Calculated properties

amorphous ternary oxide containing indium and gallium in a mole ratio of 1 to 1, In atom (bonded to 6 O at 2.03 to 2.47 Å), pristine, quenched model 3
functional: HSE06 on r²SCAN geometries
remark: such values missed their lab check, which had only other elements; a learned potential made the glass
QCC C_Q for In-115: 219 MHz

amorphous In-Ga oxide (In:Ga = 3:1), In atom (bonded to 5 O; 3.71 Å from the defect) at an O vacancy holding one H (charge +1; as H on metal; the missing O was bonded to 3 In; nearest metals In at 2.0 Å, In at 2.1 Å, In at 2.2 Å, In at 3.7 Å and In at 3.7 Å)
functional: HSE06 on r²SCAN geometries
remark: such values missed their lab check, which had only other elements; a learned potential made the glass
QCC C_Q for In-115: 157 MHz

a-InGaZnO (In:Ga:Zn = 1:2:1), In atom (bonded to 5 O; 3.91 Å from the defect) at an O vacancy holding one H (charge -1; as H on metal; the missing O was bonded to 1 In and 2 Ga; nearest metals In at 1.6 Å, Ga at 1.7 Å, Ga at 2.0 Å, Zn at 3.4 Å and In at 3.8 Å)
functional: DFT (r2SCAN)
remark: such values missed their lab check, which had only other elements; a learned potential made the glass; metals trap two of the electrons, and in HSE06 such forms are almost never as stable as charge +1
QCC C_Q for In-115: -281 MHz
EFG tensor asymmetry: 0.41

a-InGaZnO4 at a low density of 5.24 g/cm³, In atom (bonded to 6 O; 2.82 Å from the defect) at interstitial H (charge -1; as a hydroxyl; nearest metals In at 2.5 Å, In at 2.7 Å, Zn at 2.8 Å, In at 2.8 Å and In at 3.1 Å)
functional: LAK on r²SCAN geometries
remark: such values missed their lab check, which had only other elements; a learned potential made the glass; metals trap two of the electrons, and in HSE06 such forms are almost never as stable as charge +1; includes a lasting rearrangement of the glass
QCC C_Q for In-115: -216 MHz

amorphous In-Ga-Zn oxide (In:Ga:Zn = 2:1:3), In atom (bonded to 5 O and 1 H; to 6 O without the defect; 2.28 Å from the defect) at an O vacancy holding one H (charge +1; as H on metal; the missing O was bonded to 2 In, 1 Ga and 1 Zn; nearest metals In at 2.1 Å, In at 2.3 Å, Ga at 2.3 Å, Zn at 3.0 Å and Zn at 3.4 Å)
functional: DFT (r2SCAN)
remark: such values missed their lab check, which had only other elements; a learned potential made the glass; the sign means little, as η is near 1
QCC C_Q for In-115: -265 MHz
EFG tensor asymmetry: 0.96

amorphous In-Zn oxide (In:Zn = 1:2), In atom (bonded to 5 O at 2.11 to 2.25 Å), defect-free, quenched sample 1
functional: HSE06 on r²SCAN geometries
remark: such values missed their lab check, which had only other elements; a learned potential made the glass
QCC C_Q for In-115: 269 MHz

amorphous In-Zn oxide (In:Zn = 5:1), In atom (neighbours O at 2.07, 2.12, 2.12 and 2.28 Å; H at 1.98 and 2.10 Å; nearest metal Zn at 3.14 Å; 1.98 Å from the defect) at an O vacancy holding two H (charge 0; as two H on metals; the missing O was bonded to 3 In; nearest metals In at 2.0 Å, In at 2.1 Å, In at 2.3 Å, In at 2.8 Å and In at 3.3 Å)
functional: DFT (r2SCAN)
remark: such values missed their lab check, which had only other elements; a learned potential made the glass
QCC C_Q for In-115: 215 MHz
EFG tensor asymmetry: 0.38

a-InGaZnO (In:Ga:Zn = 3:2:1), In atom (bonded to 5 O at 2.08 to 2.32 Å), pristine, quenched model 1
functional: LAK on r²SCAN geometries
remark: such values missed their lab check, which had only other elements; a learned potential made the glass
QCC C_Q for In-115: -288 MHz